Simulation summary

Within PBE, Pb3GeSSeTe2 (Pmm2) is found to have a mean separation ⟨d⟩ between germanium and its 6 closest neighbors of 3.051 Å.
Pd2Pt2Si3Ge (Pm) was studied in PBEsol, where its mean separation ⟨d⟩ between germanium and its 6 closest neighbors equals 2.558 Å and its mean separation ⟨d⟩ between silicon and its 6 closest neighbors equals 2.513 Å.
Within PBEsol, Zr₄Si₅Ge₃ (Cm, #8) is found to have a mean separation ⟨d⟩ between germanium and its 6 closest neighbors of 2.674 Å and a mean separation ⟨d⟩ between silicon and its 6 closest neighbors of 2.654 Å.